RPBE-D3//r2SCAN+rVV10 run on CF2 adsorbed on bare Ge(111), with adatoms and rest atoms (2×2), coverage 0.60 per nm², intact (remark: the same calculation in r2SCAN+rVV10 missed its lab check; at best metastable, as a reacted form is lower in r2SCAN+rVV10; a bond of the surface opens) finished: adsorption energy, negative when adsorption is favourable = -1.58 eV
r2SCAN+rVV10 run on SiH3(NiPr2) adsorbed at the bare (110) facet of GaAs, not dissociated, surface concentration 0.74E14 cm-2 (remark: this method missed its lab check) finished: adsorption energy, negative when adsorption is favourable = -0.83 eV
rev-vdW-DF2//r2SCAN+rVV10 run on aniline adsorbed on bare β-Si3N4(10-10), not dissociated, surface concentration 0.76E14 cm-2 (remark: not checked against measurements; at best metastable, as a reacted form is lower in r2SCAN+rVV10; a bond of the surface opens) finished: adsorption energy, negative when adsorption is favourable = -2.39 eV
rev-vdW-DF2 run on Al(C2H5)3/NiAl(110) adsorption system (Al/Ni-terminated, 2.1 PF3/nm² preadsorbed), cell cross-section 0.94 nm^2 (remark: this method missed its lab check on clean surfaces) finished: surface binding energy of the adsorbate, Eb (negative if bound) = -1.11 eV, adsorption energy relative to that on the clean surface (positive = destabilized) = 0.09 eV
r2SCAN+rVV10 run on Zr(NMe2)4 adsorbed on aminated monoclinic HfO2(001), with 3.8 bridging NH2 and 3.8 bridging OH per nm², not dissociated, surface concentration 0.95E14 cm-2 (remark: not checked against measurements; partly dissociated, with a bond stretched by over 18%; the surface is metastable, as it has a lower form) finished: adsorption energy, negative when adsorption is favourable = -1.59 eV
r2SCAN+rVV10//rev-vdW-DF2 run on Si3H8 adsorbed on Si-terminated NbSi2(10-12) precovered with 6.5 Br per nm², 1.53 nm² cell (remark: the same calculation in rev-vdW-DF2 missed its lab check on clean surfaces; the surface itself rearranges; an adsorbed state may be short-lived) finished: surface binding energy of the adsorbate, Eb (negative if bound) = -0.43 eV
rev-vdW-DF2 run on Ru(dmpd)2 adsorbed on Ru(0001) precovered with 10.1 H per nm², 1.59 nm² cell, dmpd: 2,4-dimethylpentadienyl (remark: this method missed its lab check on clean surfaces; the search may have missed a lower arrangement of the layer) finished: surface binding energy of the adsorbate, Eb (negative if bound) = -1.15 eV, adsorption energy relative to that on the clean surface (positive = destabilized) = 0.30 eV
RPBE//rev-vdW-DF2 run on Al(CH3CH(CH2)CH3)Cl2 adsorbed on Al/Cu-terminated η2-CuAl(001) (axes b < c < a) (remark: the same calculation in rev-vdW-DF2 missed its lab check) finished: surface binding energy of the adsorbate, Eb (negative if bound) = -1.12 eV, reaction energy to form it from solid aluminum and gaseous CH4, HCl and H2 = -0.07 eV
optB88-vdW//rev-vdW-DF2 run on SiH4 on MnP-type RhSi(011) (axes b < a < c), Si termination, precovered with 12.6 Si per nm², cell cross-section 1.58 nm^2 (remark: the same calculation in rev-vdW-DF2 missed its lab check on clean surfaces; the search may have missed a lower arrangement of the layer) finished: surface binding energy of the adsorbate, Eb (negative if bound) = -0.32 eV
rev-vdW-DF2//r2SCAN+rVV10 run on acetylacetone (enol) adsorbed on α-quartz SiO2(10-10) with 7.6 vicinal silanols per nm², not dissociated, surface concentration 0.76E14 cm-2 (remark: the same calculation in r2SCAN+rVV10 missed its lab check) finished: adsorption energy, negative when adsorption is favourable = -0.71 eV
RPBE//rev-vdW-DF2 run on CH3 adsorbed on the (211) face of iridium with an existing adlayer of 1.6 acac/nm², 1.82 nm² cell, acac: acetylacetonate (remark: the same calculation in rev-vdW-DF2 missed its lab check on clean surfaces; the layer has a lower arrangement that the search missed; the search may have missed a lower arrangement of the layer) finished: surface binding energy of the adsorbate, Eb (negative if bound) = -2.02 eV
optB88-vdW//rev-vdW-DF2 run on TiCpCl3 adsorbed on Al-terminated Al3Ti(110) precovered with 17.1 H per nm², cell cross-section 1.4 nm^2 (remark: the same calculation in rev-vdW-DF2 missed its lab check on clean surfaces; the layer rearranges into a higher form than its reference, and a lower one may exist; the search may have missed a lower arrangement of the layer) finished: surface binding energy of the adsorbate, Eb (negative if bound) = -1.24 eV, adsorption energy relative to that on the clean surface (positive = destabilized) = -0.18 eV
HSE06-D3//r2SCAN+rVV10 run on CO2 adsorption on GaN(0001) covered by NH2 on 0.75 and NH3 on 0.25 of the top Ga atoms, not dissociated, surface concentration 0.95E14 cm-2 (remark: not checked against measurements; the slab has an unscreened polarization field; at best metastable, as a reacted form is lower in r2SCAN+rVV10) finished: adsorption energy, negative when adsorption is favourable = -0.21 eV
ωB97M-V//r2SCAN+rVV10 run on GeH4 adsorbate on a hydroxylated In2O3(111) surface (bixbyite structure) with a bridging OH coverage of 3.4 per nm², not dissociated, surface concentration 0.56E14 cm-2 (remark: not checked against measurements) finished: adsorption energy, negative when adsorption is favourable = -0.42 eV
r2SCAN+rVV10 run on Zr(NMe2)4 adsorbed on Si0.5Ge0.5(100)-(2×1), with one Cl on each dimer atom, not dissociated, surface concentration 0.82E14 cm-2 (remark: not checked against measurements; the gap nearly closes, so it's sensitive to the cell and method; one random arrangement of the alloy; at best metastable, as a reacted form is lower in r2SCAN+rVV10) finished: adsorption energy, negative when adsorption is favourable = -0.64 eV
ωB97M-V//r2SCAN+rVV10 run on pyridine adsorbed on bare amorphous Al2O3, not dissociated, surface concentration 0.90E14 cm-2 (remark: not checked against measurements; one small patch, and a learned potential made the glass; a bond of the surface opens) finished: adsorption energy, negative when adsorption is favourable = -1.83 eV
RPBE//rev-vdW-DF2 run on AlI3 adsorbed on Al-terminated γ-TiAl(110) precovered with 17.5 F per nm², 1.37 nm² cell (remark: the same calculation in rev-vdW-DF2 missed its lab check on clean surfaces; the surface itself rearranges; the layer rearranges into a higher form than its reference, and a lower one may exist; it may split as it lands; the layer has a lower arrangement that the search missed; the search may have missed a lower arrangement of the layer; may include a further rebuilding of the surface) finished: surface binding energy of the adsorbate, Eb (negative if bound) = -0.43 eV
ωB97M-V//r2SCAN+rVV10 run on atomic N adsorbed on AlN(10-10), with one OH on each top Al and one H on each top N, adsorbate density 1.08 nm^-2 (remark: not checked against measurements; the surface is metastable, as it has a lower form; a bond of the surface opens) finished: adsorption energy, negative when adsorption is favourable = -1.66 eV, ΔE_ads relative to ½ N2(g) = 3.35 eV
RPBE//rev-vdW-DF2 run on Al(C2H5)3 adsorbed on Al-terminated RuAl(100) precovered with 3.1 (Cp) per nm², 1.61 nm² cell (remark: the same calculation in rev-vdW-DF2 missed its lab check on clean surfaces) finished: surface binding energy of the adsorbate, Eb (negative if bound) = 0.40 eV
r2SCAN+rVV10//rev-vdW-DF2 run on adsorbed N2 on a molybdenum (110) surface already covered with 1.7 ethylbenzene molecules per square nanometer, 1.75 nm² cell, PhEt: ethylbenzene (remark: the same calculation in rev-vdW-DF2 missed its lab check on clean surfaces; the search may have missed a lower arrangement of the layer) finished: surface binding energy of the adsorbate, Eb (negative if bound) = -1.85 eV
optB88-vdW//rev-vdW-DF2 run on H2/Mo3Si(110) (Si-terminated, Si precoverage 14.8 nm⁻²), cell cross-section 1.35 nm^2 (remark: the same calculation in rev-vdW-DF2 missed its lab check on clean surfaces; the layer has a lower arrangement that the search missed) finished: surface binding energy of the adsorbate, Eb (negative if bound) = -0.09 eV
rev-vdW-DF2//r2SCAN+rVV10 run on SiMe4 adsorbed on bare hexagonal La2O3(0001), coverage 0.83 per nm², intact (remark: not checked against measurements) finished: adsorption energy, negative when adsorption is favourable = -0.38 eV
HSE06-D3//r2SCAN+rVV10 run on MgCp2 adsorbed on Si(111), with one Cl on each top Si atom, coverage 0.87 per nm², intact (remark: not checked against measurements) finished: adsorption energy, negative when adsorption is favourable = -0.46 eV
ωB97M-V//r2SCAN+rVV10 run on ZrCl4 adsorbed on fluorinated wurtzite ZnO(0001), with 5.6 bridging F per nm², not dissociated, surface concentration 0.92E14 cm-2 (remark: not checked against measurements; the slab has an unscreened polarization field; at best metastable, as a reacted form is lower in r2SCAN+rVV10; a bond of the surface opens) finished: adsorption energy, negative when adsorption is favourable = -3.03 eV
rev-vdW-DF2//r2SCAN+rVV10 run on RuCp2 adsorbed on bare anatase TiO2(001), not dissociated, surface concentration 0.78E14 cm-2 (remark: not checked against measurements; the real surface's reconstruction is left out; the surface is metastable, as it has a lower form; a bond of the surface opens) finished: adsorption energy, negative when adsorption is favourable = -0.63 eV
r2SCAN+rVV10//rev-vdW-DF2 run on SiHCl3* on Si-terminated IrSi(011) (b < a < c) at a preadsorbed F coverage of 5.1 nm⁻², cell cross-section 1.57 nm^2 (remark: the same calculation in rev-vdW-DF2 missed its lab check on clean surfaces) finished: surface binding energy of the adsorbate, Eb (negative if bound) = -0.59 eV, adsorption energy relative to that on the clean surface (positive = destabilized) = -0.04 eV
RPBE//rev-vdW-DF2 run on Si2Cl6 adsorbed on Si-terminated PtSi(011) (axes b < a < c) precovered with 3.8 PF3 per nm², 1.58 nm² cell (remark: the same calculation in rev-vdW-DF2 missed its lab check on clean surfaces; the layer has a lower arrangement that the search missed) finished: surface binding energy of the adsorbate, Eb (negative if bound) = 0.36 eV, adsorption energy relative to that on the clean surface (positive = destabilized) = 0.01 eV
r2SCAN+rVV10 in VASP run on OH adsorbed on InP(100)-(2×2), ending in P dimers with one H each, not dissociated, surface concentration 0.72E14 cm-2 (remark: not checked against measurements; a bond of the surface opens) finished: adsorption energy, negative when adsorption is favourable = -2.44 eV
vdW-DF2 run on W(NtBu)2(NMe2)2 adsorbed on W(110), with half a layer of O in threefold hollows (2×1), not dissociated, surface concentration 0.59E14 cm-2 (remark: not checked against measurements) finished: adsorption energy, negative when adsorption is favourable = -1.03 eV
r2SCAN+rVV10 run on dicobalt hexacarbonyl tert-butylacetylene adsorbed on fluorinated bixbyite Y2O3(111), with 3.1 bridging F per nm², not dissociated, surface concentration 0.52E14 cm-2 (remark: not checked against measurements; a bond of the surface opens) finished: adsorption energy, negative when adsorption is favourable = -1.63 eV
optB88-vdW//rev-vdW-DF2 run on adsorbed (CH3)2NNH2 on Co(0001) (remark: the same calculation in rev-vdW-DF2 missed its lab check) finished: surface binding energy of the adsorbate, Eb (negative if bound) = -1.35 eV, formation energy w.r.t. CH4(g) + NH3(g) + H2(g) = 2.03 eV
r2SCAN+rVV10//rev-vdW-DF2 run on TaBr5 adsorbed on Al-terminated Al3Ta(110) precovered with 5.0 C2H5 per nm², 1.4 nm² cell (remark: the same calculation in rev-vdW-DF2 missed its lab check on clean surfaces) finished: surface binding energy of the adsorbate, Eb (negative if bound) = -0.57 eV